Computed values

Within RPBE//r2SCAN+rVV10, the etch step *Zn + *OH + HF(g) → *Zn-F + H2O(g) (HF turning OH into H2O, with its F going to Zn; once the site has reacted with 1 HF) on bare amorphous InGaZnO4 surface (1.16 nm² slab cell) (remark: not checked against measurements; a barrierless path may exist; one patch of a glass that a learned potential made; other bonds change too; the saddle may be that of another motion) is found to have a reverse activation energy from the adsorbed products of 1.01 eV and an overall barrier height with desorption, max(Ej − Ei) for state j after state i of 0.77 eV.
Within transition-state theory on optB88-vdW//r2SCAN+rVV10, the reaction O-H* + MoO2Cl2 → O-MoO2Cl* + HCl at a full inhibitor layer of (diethylamino)trimethylsilane (bound by SiMe3(NEt2) + H* → SiC3H9* + C4H11N; 2.7 per nm²), less one molecule per cell, on a-Al2O3 with an OH site density of 7.2 sites/nm² (supercell area 1.11 nm², p_gas = 10 Pa) (remark: not checked against measurements; one patch of a glass that a learned potential made; the slab has a lower form; with estimated vibrations) is found to have a lg(r_net / s⁻¹) per site, competing pathways excluded, T = 250 °C of 0.3, a lg(r_net / s⁻¹) per site, competing pathways excluded, T = 400 °C of 0.0 and a lg(r_net / s⁻¹) per site, competing pathways excluded, T = 550 °C of -0.1.
Within PBEsol ΔSCF on r2SCAN geometries, a P-for-Si substitution in zircon-type ZrSiO4 (charge +1, atom: Zr with 8 O at 2.12 to 2.36 Å, 3.0 Å from the defect) (remark: such values missed their lab check, which had only other elements) is found to have an EB(Zr 3d) − EB(Zr 3d, perfect crystal) of 0.41 eV.
Within r2SCAN ΔSCF, a Ga-for-Si substitution complexed with a P-for-Si substitution in alpha-quartz SiO2 (charge 0, atom: P with 4 O at 1.49 to 1.55 Å, part of the defect) (remark: such values missed their lab check, which had only other elements) is found to have a P 2p binding energy minus that of phosphorus substituting for silicon in charge state +1 of -1.43 eV, a P 2p BE shift due to initial-state effects, relative to the P-on-Si defect at q = +1 of -1.40 eV and a core-hole screening contribution to the P 2p binding-energy shift with respect to substitutional P_Si with charge +1 of -0.03 eV.
Within optB88-vdW//rev-vdW-DF2, CHCHCHCCH adsorbed on Hf/N-terminated HfN(100) (remark: the same calculation in rev-vdW-DF2 missed its lab check; the program warned about an electronic state) is found to have a formation energy ΔEf with respect to gaseous CH4 and H2 of 5.58 eV.
Within optB86b-vdW, bilayer MoSe2 (0° twist, sliding from AbA BcB to AbA CaC) (layers pressed together at 2 GPa, registry given from bottom to top, anions as capital letters) (remark: the same calculation in r2SCAN+rVV10 missed its lab check; sensitive to the choice of valence shells) is found to have a shear soliton width (Frenkel-Kontorova model) of 2.83 nm.
Within r2SCAN ΔSCF on r2SCAN+rVV10 geometries, a C atom (in C4H10Ga; bonded to 2 H, C and Ga, and to Mo of the surface) of reacted GaEt3 (split into C4H10Ga (on Mo) and C2H5 (on Mo)) on bare Mo(110) (coverage 0.89 per nm²) (remark: not checked against measurements; other products may be lower) is found to have a core-level C 1s binding-energy shift (relative to C bonded to 2 H, C and Ga in gaseous GaEt3, after adding the adsorbate-free surface's work function) of -1.15 eV, an initial-state part of the C 1s shift (relative to C bonded to 2 H, C and Ga in gaseous GaEt3, after adding the adsorbate-free surface's work function) of 1.96 eV and a final-state (screening) part of the C 1s shift (relative to C bonded to 2 H, C and Ga in gaseous GaEt3, after adding the adsorbate-free surface's work function) of -3.11 eV.
the aqueous cleavage of the Si-Si bond of SiH2(OH)-SiH2BH3⁻ (a cluster model of boron-doped silicon) by F⁻ (3 further explicit waters, etchant at 1 mol/L, associative path) was studied in DLPNO-CCSD(T)/CBS//B3LYP-D4 plus ωB97M-V/SMD solvation (remark: this method missed its lab check; the change with temperature is unreliable; continuum solvation is poor at so high a charge), where its log10 k (Eyring, per bond, k in s⁻¹, 80 °C, 1 M etchant) equals -8.2.
iPrOH adsorbed on β-Si3N4(0001) with 6.0 F and 6.0 NH per nm² (undissociated, 0.67 molecules/nm²) was studied in r2SCAN+rVV10, where its shortest O-H···F hydrogen bond length, from adsorbate H to acceptor F equals 1.84 Å and its maximum change in C–O bond length upon adsorption equals 0.012 Å.
gaseous SnMe2(NH2)2 (name: diamidodimethyltin) was studied in ωB97X-D3(BJ), where its vibrational zero-point energy equals 3.334 eV.
the reaction Al(CH3CH(CH2)CH3)(dmap)* → Al(CH3CH(CH2)CH3)* + dmap* on Al-terminated θ-CuAl2(001) (dmap: 1-dimethylamino-2-propoxide) was studied in r2SCAN+rVV10//rev-vdW-DF2 (remark: the same calculation in rev-vdW-DF2 missed its lab check; DFT didn't follow the whole path), where its barrier height from the adsorbed reactant to the transition state equals 1.21 eV.
subsurface interstitial F under the Si-terminated C54-TiSi2(111) surface (axes a < b < c, the most weakly bound atom of an adsorbed layer of 4.4 F atoms/nm² (3 per cell), with the others left on the surface, most stable site up to 2.15 Å deep) was studied in rev-vdW-DF2 (remark: the clean surface is partly reconstructed), where its vertical offset of F above the highest atoms of the clean substrate equals -1.88 Å, its distance between F and the closest Si atom equals 1.88 Å, its distance between F and the closest Ti atom equals 2.00 Å, its distance d_F–F to the nearest neighbouring F of the overlayer equals 4.53 Å and its QTAIM charge of F equals -0.92 e.
Ni(CH3NC(CH3)NCH2)(Me-amd) adsorbed on Al/Ni-terminated NiAl(110) (Me-amd: N,N'-dimethylacetamidinate) was studied in optB88-vdW//rev-vdW-DF2 (remark: the same calculation in rev-vdW-DF2 missed its lab check), where its energy of formation from Ni(s), CH4(g), NH3(g) and H2(g) equals 7.43 eV.
An O atom (bonded to 3 In and 1 Ga; 3.17 Å from the defect) at interstitial H (charge +1; as a hydroxyl; nearest metals In at 2.7 Å, In at 2.8 Å, In at 2.8 Å, In at 3.0 Å and In at 3.0 Å) in In-Ga-O in the amorphous phase (In:Ga at. ratio 3:1) was studied in DFT (r2SCAN) (remark: not checked against measurements; a learned potential made the glass; includes a lasting rearrangement of the glass; without the cell's charged background, about 0.2 eV higher per unit of positive charge; with the core hole its sign may differ), where its O 1s binding energy shift in the initial-state approximation, relative to the O mean in the pristine film equals -0.06 eV and its initial-state oxygen 1s core-electron binding energy minus that of the same atom without the defect equals 0.18 eV.
Within DFT (r2SCAN), Al3Ni2 (P-3m1) is found to have an average Bader atomic charge, Ni of -2.64 e and an average Bader atomic charge, Al of 1.76 e.
Within r2SCAN+rVV10 + SOC, vanadium on Mo's site in free-standing monolayer MoS2 (2H) under 2% biaxial compression (remark: such values missed their lab check) is found to have a donor level (+/0) above Ev of -0.33 eV, a donor level (+/0) below Ec of 2.25 eV, an ε(+1/0) − E_vac of -6.36 eV, an acceptor level (0/−) above Ev of 0.50 eV, an acceptor level (0/−) below Ec of 1.43 eV and an ε(0/-1) − E_vac of -5.53 eV.
Within DFT (PBEsol), wurtzite AlN with In on 33.3% of the cation sites ((0001) film at 0% biaxial strain, one quasi-random Al32In16N48 cell, uniform polarization reversal through the layered hexagonal structure) (remark: the same calculation in r2SCAN+rVV10 missed its lab check; real films switch at far lower fields) is found to have an intrinsic coercive field for forward switching, from the steepest slope of the energy path of 39.2 MV/cm and an Ec (intrinsic, max. path slope, backward) of 39.6 MV/cm.
Within ωB97M-V//ωB97X-D3(BJ), gaseous Sn(NEtMe)4 (name: tetrakis(ethylmethylamido)tin) (remark: not checked against measurements) is found to have a vertical ionisation energy (VIE) of 7.49 eV, a first adiabatic ionization energy of 6.89 eV, an EA_adiab of 0.31 eV and a vertical photodetachment energy of the anion of 1.79 eV.
Within HSE06 on r2SCAN geometries, heavily doped GaAs (F-43m) with 3.12% substitution of Ga by C ([C] = 6.9×10²⁰ cm⁻³) (periodically doped with neutral impurities, r2SCAN cell parameters from before doping, excluding SOC) (remark: not checked against measurements; its carriers are neither clearly free nor bound; the conduction band edge is ill-defined) is found to have a doping-induced energy shift of the bottom level of the split CB edge manifold of -0.789 eV, a spectral weight (split conduction band edge, lowest level) of 34 %, a shift of the second-lowest split CBM level upon doping of 0.173 eV and a Bloch spectral weight of the next-to-lowest level of the split CB edge of 57 %.
Within RPBE + dilute-defect thermodynamics, an Al-on-Ca antisite defect in CaAl4 (I4/mmm) (remark: not checked against measurements) is found to have an effective formation energy at 300 °C in the stoichiometric crystal of 0.64 eV, an effective formation energy at 300 °C with 0.2 at.% excess Al of 0.00 eV and an effective formation energy at 300 °C with 0.2 at.% excess Ca of 3.36 eV.
the unimolecular decomposition of CCl2I(g) to CClI(g) and Cl(g) was studied in B2GP-PLYP-D3(BJ)//ωB97X-D3(BJ) (remark: not checked against measurements), where its BDE at 0 K equals 3.03 eV.
Within DFT (PBEsol), Co at the Σ5 (001) twist grain boundary in fcc Cu (one solute atom per 0.64 nm²) (remark: only its sign in r2SCAN was checked against measurements) is found to have a Rice-Wang change in cleavage work per impurity atom (negative when embrittling), impurity at its minimum-energy site on either cleaved surface of -0.20 eV.
sphalerite-type GaN with Ca and Nb occupying 4.17% and 2.08% of the cation sublattice, respectively (cell and ions relaxed to zero stress, single Ga45Ca2NbN48 SQS cell) was studied in DFT-LDA (remark: not checked against measurements), where its cell length a equals 4.493 Å.
the aqueous half-reaction [Pt(OH)2(H2O)4]²⁺ + 2 e⁻ ⇌ [Pt(OH)2(H2O)2] + 2 H2O was studied in LC-ωPBE-D3(BJ)/SMD//B3LYP-D4 with no outer waters and a literature proton hydration energy (remark: the same calculation in ωB97M-V/SMD missed its lab check; the method's mean absolute error on like measurements is 0.44 V), where its standard redox potential (vs. SHE) equals 1.13 V.